First-principles data

Task: estimate the ωB97M-V with measured sublimation enthalpies and rev-vdW-DF2's formation energy of the solid result for the reaction CoH(PF3)4(g) + 2 SiHCl3(g) → CoSi(s) + SiCl4(g) + 4 PF3(g) + 1/2 H2(g) + 2 HCl(g) (remark: this method missed its lab check).
Answer: ΔH_rxn(298 K) 1.12 eV

Q: What does scalar-relativistic r²SCAN give for a neutral N atom interacting with a neutral Fe atom in vacuum (lowest electronic state identified)?
A: The energy spacing of the two most stable electronic configurations identified at an interatomic distance of 1.3 Å is 0.01 eV and the energy spacing of the two most stable electronic configurations identified at an interatomic distance of 1.4 Å is 0.01 eV.

Task: estimate the r²SCAN on r²SCAN+rVV10 geometries result for a Sn atom (bonded to 4 N) of gaseous tetrakis(ethylmethylamido)tin (Sn(NEtMe)4) (isolated, in vacuum).
Answer: ground-state partial charge on Sn from Bader analysis 2.10 e and Sn Bader charge (core-hole state, incl. hole charge) 2.31 e

Task: estimate the PBEsol ΔSCF on r²SCAN+rVV10 geometries result for a Zn atom (in C2H5Zn; bonded to C, and to Ge of the surface) of reacted ZnEt2 (split into C2H5Zn (on Ge) and C2H5 (on Ge)) on Ge(100)-p(2×2) (clean, buckled dimers) (adsorbate coverage of 0.78 per nm²) (remark: its lab check passed, but had no case like this; its calibration, in a metal, may not carry over; other products may be lower).
Answer: zinc 2p3/2 ionisation energy referred to the adsorbate-free surface's vacuum level after calibration against a single measured line 1026.78 eV

Task: estimate the RPBE on rescaled r²SCAN geometries result for a free-standing (110) nanofilm (thickness 0.76 nm) of Cu (space group Fm-3m) (thickness: 6 atomic layers, top-side adsorbate: ordered O at 5.5 atoms/nm², temperature: 300 K, transport direction: [1-10]) (remark: not checked against measurements).
Answer: Sharvin conductance per width GSh/W at a Fermi-level offset of -0.2 eV 4.94 G₀/nm, Sharvin conductance per width GSh/W at a Fermi-level offset of -0.1 eV 6.58 G₀/nm, Sharvin conductance per width GSh/W at a Fermi-level offset of +0.1 eV 6.25 G₀/nm and Sharvin conductance per width GSh/W at a Fermi-level offset of +0.2 eV 6.44 G₀/nm

Q: What does optB88-vdW//r²SCAN+rVV10 give for the reaction Ru(tmm)(CO)3 → Ru(tmm)(CO)2* + CO (Ru(tmm)(CO)3 = tricarbonyl(trimethylenemethane)ruthenium) at a full inhibitor layer of acetic acid (bound by AcOH + NH2* → C2H3O2* + NH3; 4.3 per nm²), less one molecule per cell, on amorphous Si3N4 with 4.3×10¹⁴ cm⁻² NH2 and 4.3×10¹⁴ cm⁻² NH (A = 1.16 nm² per cell) (remark: not checked against measurements; its edge-sharing tetrahedra may be unusually reactive; one patch of a glass that a learned potential made; the slab has a lower form)?
A: The transition-state energy relative to the separated reactants is 0.77 eV, the ETS − EIS, with the adsorbed state as initial state (IS) is 1.60 eV, the shift of the transition-state energy by the inhibitor, inhibited less uninhibited surface, each at its best site is 0.06 eV, the energy change of reaction from isolated reactants to adsorbed products is 0.36 eV and the net reaction energy with reactants and products at infinite separation is 0.58 eV.

Task: estimate the rev-vdW-DF2//r²SCAN+rVV10 result for the reaction CH3* + H* → CH4(g) (recombinative desorption) at an atom of a step's edge and the lower terrace's nearest (Si-CH3 and C-H) on bilayer-stepped 4H-SiC(000-1), otherwise H-saturated (A = 2.62 nm² per surface cell) (remark: r2SCAN+rVV10 missed its lab check on barriers; a state with two lone dangling bonds may have a lower, spin-polarized form).
Answer: activation barrier 3.09 eV, reverse barrier height with respect to the products in their adsorbed state 0.21 eV and energetic span δE, max(Ej − Ei) with state j after state i, desorption included 3.13 eV

Task: estimate the PBEsol on r²SCAN+rVV10 geometries result for LaScO3 (perovskite) (equilibrium Pnma lattice, pseudocubic axes a, b, c from shortest to longest) (remark: not checked against measurements).
Answer: mean Born effective charge Z*aa of La 3.97 e, average Born dynamical charge of La along b 4.34 e, average Born effective charge of La along the c axis 4.34 e, mean Born effective charge Z*aa of Sc 4.04 e, average Born dynamical charge of Sc along b 4.05 e and average Born effective charge of Sc along the c axis 4.05 e

Task: estimate the r²SCAN+rVV10 result for a 6-atom platinum cluster on oxygen-covered Ru(0001) (1/4 monolayer, hcp hollows, 2×2) (lowest-energy structure found, unreacted with the surface) (remark: this method missed its lab check; a larger cell may hold a lower, longer shape; rests on an intact structure that is metastable against reacting with the surface; the program warned about an electronic state; the slab's magnetism may be an artefact).
Answer: binding energy per atom relative to isolated adatoms (positive = bound) 0.43 eV, E_(N−1) + E1 − EN (adsorbed clusters and isolated adatom) 0.59 eV, E/atom above the bulk metal 0.78 eV, Eb = (E_slab + n E_atom − E_cluster/slab)/n 5.33 eV, energy to split into supported clusters of 4 and 2 atoms 0.87 eV and energy to split into supported clusters of 3 and 3 atoms 0.65 eV

Task: estimate the LAK on r²SCAN geometries result for a Ga atom (bonded to 4 O at 1.81 to 1.97 Å) in amorphous In-Ga oxide (In:Ga = 1:1) (defect-free, quenched sample 3) (remark: such values missed their lab check; a learned potential made the glass).
Answer: ⁷¹Ga quadrupole coupling constant (C_Q) 29.8 MHz

Q: What does harmonic transition-state theory on optB88-vdW//rev-vdW-DF2 give for the dissociation step *Rh(CH2CHCH)(CO)2 → *Rh(CO)2 + *CH2CHCH on O/Rh(111) with 9.9 O atoms per nm² already on the surface (in-plane cell area 1.01 nm²) (remark: the same calculation in rev-vdW-DF2 missed its lab check on clean surfaces' barriers; the layer rearranges into a higher form than its reference, and a lower one may exist; the search may have missed a lower arrangement of the layer)?
A: The log10 of the forward rate constant in s⁻¹ at 200 °C is -0.4, the log10 of the forward rate constant in s⁻¹ at 300 °C is 2.1, the log10 of the forward rate constant in s⁻¹ at 400 °C is 4.0 and the 300 °C reverse rate constant per site at unit coverages, log10(k/s⁻¹) is 0.8.

Task: estimate the r²SCAN+rVV10 result for perovskite SrTiO3 with 3 Sr replaced by Ca in a supercell of 8 formula units (one quasi-random supercell, stress: none, space group: Pm, pseudocubic axes: a ≤ b ≤ c) (remark: this method missed its lab check; the perovskite cell's tilts and polarity may come from its cation order; the cell is polar, so this may be a frozen ferroelectric's response; omits the quantum motion that keeps real SrTiO3 non-polar).
Answer: frequency of the a-polarised soft phonon 64 cm⁻¹, soft-mode frequency (E ∥ b) 80 cm⁻¹, soft-mode frequency ωs in the c direction 157 cm⁻¹, a-axis soft-mode contribution normalized to the a-axis ionic dielectric constant 0.85, relative contribution of the soft mode to the lattice dielectric constant along b 0.24 and fraction of the c-axis ionic permittivity due to the soft mode 0.10

Task: estimate the DD-PBE0 on HSE06 geometries result for a substitutional nitrogen impurity at the oxygen site (NO) in m-HfO2 (charge 0, spin 1/2, on the O site with 3 Hf at a mean 2.08 Å, about C1 symmetry, nucleus: Hf with 6 O at 2.03 to 2.25 Å and 1 N at 2.18 Å, 2.18 Å from the atom with the most spin) (remark: this charge is never the stable one; the isotropic part lacks core polarization).
Answer: Hf-177 isotropic HFCC -18.3 MHz and b(¹⁷⁷Hf) in A∥ = a + 2b -0.65 MHz

Task: estimate the r2SCAN result for an O atom (bonded to 2 In and 1 Zn; 1.74 Å from the defect) at interstitial H (charge +1; as a hydroxyl; nearest metals Ga at 2.3 Å, Zn at 2.5 Å, Zn at 2.9 Å, In at 3.0 Å and In at 3.1 Å) in amorphous 2:2:1 indium-gallium-zinc oxide (remark: not checked against measurements; a learned potential made the glass; without the cell's charged background, about 0.2 eV higher per unit of positive charge; with the core hole its sign may differ).
Answer: initial-state ΔBE(O 1s) vs. the O mean in the defect-free film -0.20 eV and initial-state O 1s core-level binding energy shift relative to the same atom in the defect-free structure 0.39 eV

Task: estimate the r²SCAN+rVV10 result for the etch step (*Si)SiH(OH)2 + HF(g) → *SiH + SiHF(OH)2(g) (HF breaking the last Si-Si back bond) on Si(111) with a monolayer of H (one on each outermost Si atom) (simulation cell of 1.15 nm²) (remark: its k-points omit Γ, so the gap may be too wide).
Answer: lowest unoccupied energy level of the slab relative to vacuum after the reaction step and removal of any gaseous product -3.62 eV

Q: What does r²SCAN-D4//ωB97X-D3(BJ) give for the gas-phase dissociative ionization e⁻ + TaF4(OtBu) → TaF3(OtBu) + F⁺ + 2 e⁻ (remark: not checked against measurements)?
A: The thermochemical threshold at 0 K is 23.68 eV.

Task: estimate the LAK result for CrB-type AlHf (at the r2SCAN equilibrium geometry, lattice constants ordered a < c < b).
Answer: ballistic-limit conductance per cross-sectional area, current crossing the (111) plane 0.733 ×10¹⁵ S/m²

Task: estimate the PBE0-D3(BJ)/SMD//B3LYP-D4 result for the reaction of the silicon oxynitride model cluster Si(OSiH3)2(NH2)-NHSiH3 with HF in water to break the Si–N bond (extra explicit waters: 3, etchant: 1 M, mechanism: associative) (remark: this method missed its lab check).
Answer: free energy of the pre-reaction complex with respect to the isolated reactants at 25 °C 11.1 kJ mol⁻¹, ΔG of TS1 for Si-F bond formation at 25 °C with respect to the separate reactants 26.4 kJ mol⁻¹, G(first intermediate, adduct) − G(separated reactants) at 25 °C -21.9 kJ mol⁻¹, Gibbs free energy of TS2 (Si–O bond formation) relative to the separated reactants at 25 °C 24.7 kJ mol⁻¹, Gibbs free energy change from the separated reactants to the second intermediate, an adduct, at 25 °C 15.6 kJ mol⁻¹ and G(TS3, 2 H transfers) − ΣG(isolated reactants) at 25 °C 25.4 kJ mol⁻¹

Task: estimate the B3LYP-D4/C-PCM with no outer waters result for [GeCl2(OH)3]⁻ in aqueous solution (TBPY-5 geometry, singlet spin state).
Answer: highest harmonic vibrational frequency 3747 cm⁻¹

Q: What does r²SCAN-D4//ωB97X-D3(BJ) give for the gas-phase reaction Si(CH3)3(N(CH3)2) + SiH(OSiH3)3 → Si(CH3)3(Si(OSiH3)3) + HN(CH3)2 (second reactant: a molecular model of a hydride; surface modeled: silica) (remark: not checked against measurements)?
A: The ΔHr(T = 298 K) is 65.4 kJ mol⁻¹.

Task: estimate the transition-state theory on rev-vdW-DF2//r²SCAN+rVV10 (no better than guessing on published processes) result for the initial uptake of MoCl5 after the inhibitor butanal (100 Pa; a full layer wherever it stays) on clean Mo(110) compared with amorphous SiO2 with an OH density of 4.1 nm⁻² (at 10 Pa precursor) (remark: this method missed its lab check on sticking probabilities; first steps on ideal surfaces, not a film's selectivity; one patch of a glass that a learned potential made; the limits are for a further step that takes 1 s or no time; the slab has a lower form; this approach missed its lab check on selectivity; uptake on Mo(110) is rough; uptake on SiO2 may be too low).
Answer: lower limit of the common logarithm of the Mo(110)-to-SiO2 uptake-rate ratio at 400 °C -6.5, lower limit of the common logarithm of the Mo(110)-to-SiO2 uptake-rate ratio at 550 °C -7.8, upper bound for the uptake rate on Mo(110) relative to that on SiO2, as log10, at 400 °C -2.8 and upper bound for the uptake rate on Mo(110) relative to that on SiO2, as log10, at 550 °C -2.4

Q: What does r2SCAN give for a Zn atom (neighbours O at 1.96, 2.08 and 2.08 Å; nearest metal Zn at 2.75 Å; 1.72 Å from the defect) with the most spin in its sphere at an O vacancy (charge +1; the missing O was bonded to 1 Ga and 2 Zn; nearest metals Zn at 1.7 Å, Ga at 1.9 Å, Zn at 2.5 Å, Zn at 3.4 Å and Zn at 3.4 Å) in amorphous Ga-Zn oxide (Ga:Zn = 1:2) (remark: not checked against measurements; a learned potential made the glass; the isotropic part lacks core polarization; this form is never the stable one in HSE06)?
A: The isotropic ⁶⁷Zn hyperfine coupling constant is 339 MHz, the ⁶⁷Zn hyperfine tensor eigenvalue closest to zero is 329 MHz, the intermediate-magnitude ⁶⁷Zn A-tensor principal component is 330 MHz and the largest-magnitude principal value of the ⁶⁷Zn hyperfine tensor is 358 MHz.

Task: estimate the r²SCAN-D4//ωB97X-D3(BJ) result for the gas-phase dissociative electron attachment e⁻ + GeCl2(NEtMe) → GeCl(NEtMe)⁻ + Cl (remark: not checked against measurements).
Answer: thermochemical threshold at 0 K 1.60 eV

Task: estimate the a collision-limit estimate on ωB97M(2)//PBE0-D3(BJ) result for the gas-phase reaction InEtCl2 → InCl2 + Et (remark: not checked against measurements).
Answer: log10(k∞,max/s⁻¹) at 200 °C -8.2, log10(k∞,max/s⁻¹) at 300 °C -3.4 and log10(k∞,max/s⁻¹) at 400 °C 0.0

Task: estimate the harmonic transition-state theory on RPBE//rev-vdW-DF2 result for the reaction Hf(HCl)NCl2* → HfNCl2* + HCl* on Hf/N-terminated HfN(100) (remark: freeing the products takes more than this barrier; a reactant or product has no intact minimum).
Answer: log10 of the forward rate constant in s⁻¹ at 200 °C 12.5, log10 of the forward rate constant in s⁻¹ at 300 °C 12.5 and log10 of the forward rate constant in s⁻¹ at 400 °C 12.5

Q: What does r²SCAN+rVV10 give for the reaction PCl3 → PCl2* + Cl* on amorphous Al2O3 with 7.2 OH per nm² (1.11 nm² cell) (remark: this method missed its lab check on barriers; a lower path may exist; one patch of a glass that a learned potential made; the slab has a lower form)?
A: The transition-state energy relative to the separated reactants is 0.32 eV.

Task: estimate the optB88-vdW//rev-vdW-DF2 result for the reaction Ru(Me-amd)* + H* → Ru* + HMe-amd* on Ru/Si-terminated CsCl-type RuSi(110) (HMe-amd: N,N'-dimethylacetamidine, Me-amd: N,N'-dimethylacetamidinate) (remark: the same calculation in rev-vdW-DF2 missed its lab check; only an estimate, as no saddle converged).
Answer: transition-state energy relative to the separately adsorbed reactants 1.19 eV

Task: estimate the PBEsol result for In-Ta co-doped m-Hf0.5Zr0.5O2 (P21/c), 6.25 cat% In and 6.25 cat% Ta (zero pressure, one Hf14Zr14In2Ta2O64 SQS) (remark: not checked against measurements).
Answer: computed band gap Eg (counting any defect levels) 3.49 eV

Q: What does CCSD(T)//ωB97X-D3(BJ) give for gas-phase negative ion formation via e⁻ + SnF(OH) → Sn(OH)⁻ + F (remark: not checked against measurements)?
A: The thermochemical threshold at 0 K is 4.48 eV.

Q: What does HSE06 give for a substitutional manganese impurity at the gallium site (MnGa) in GaInO4Zn (space group P2/m) (Ga and Zn ordered in rows, charge +1, spin 3/2, about Cs symmetry, nucleus: Mn with 5 O at 1.78 to 2.02 Å, part of the defect and with the most spin) (remark: transition-metal guests' couplings missed their lab check; the orbital term is left out, and may be large)?
A: The isotropic hyperfine constant a of ⁵⁵Mn is -117 MHz and the dipolar part T of the ⁵⁵Mn hyperfine interaction (A∥ = a_iso + 2T) is -9.65 MHz.

Task: estimate the r²SCAN with HSE06 band edges result for a substitutional sulfur impurity at the nitrogen site (SN) in sinoite (N2OSi2) (remark: an unsure finite-size correction; a charge may not be stable; the host's gap may be too narrow; the carriers probably lie mostly on the host's atoms; this method missed its lab check).
Answer: (2-/3-) defect level above the top of the valence band 5.72 eV and (2-/3-) defect level below the bottom of the conduction band 0.89 eV

Task: estimate the HSE06 result for a substitutional silver impurity at the zinc site (AgZn) in OZn (charge +1, spin 1, about Cs symmetry, nucleus: Zn with 4 O at 1.95 to 2.01 Å, 3.41 Å from the atom with the most spin, mean of 2 alike).
Answer: ⁶⁷Zn electric quadrupole coupling e²qQ/h 11.3 MHz, ηQ 0.26, spin-up minus spin-down electron count in the atom's Voronoi cell 0.004 electrons, s-projected spin magnetization within the atom's PAW sphere -0.003 electrons, p-projected spin magnetization within the atom's PAW sphere -0.002 electrons and d-orbital spin population in the atom's PAW sphere 0.010 electrons